First-principles data

N diffusing along a symmetric Σ5 (210)[001] tilt boundary in BCC molybdenum | RPBE (remark: the same calculation in r2SCAN missed its lab check) | diffusion barrier of interstitial N along [1-20] 1.54 eV